At the r2SCAN+rVV10 level, rock salt Al0.67Sc0.33N with Be on 6.25% of the cation sites and compensating vacancies on 2.08% of the N sites (stress-free, one quasi-random Al29Sc16Be3N47 cell) (remark: this method missed its lab check) shows a total energy relative to the wurtzite structure of 110.2 meV per formula unit.

According to dielectric-dependent r2SCAN hybrid on r2SCAN geometries, Be on In's site at the In core of the 90° Shockley partial in InP [F-43m] (Burgers vector 1/6⟨112⟩, line along ⟨110⟩, glide plane (111), core structure: glide set, with the double-period reconstruction, one defect per 16.7 Å of line) (remark: the same calculation in r2SCAN missed its lab check in Si; includes the potential of a charged line, which depends on the cell) has an E$_{bind}$ to the dislocation, positive when bound, E$_{F}$ at 64% of E$_{g}$ from the valence band maximum, q$_{core}$ = +1 and q$_{bulk}$ = -1 of 0.63 eV.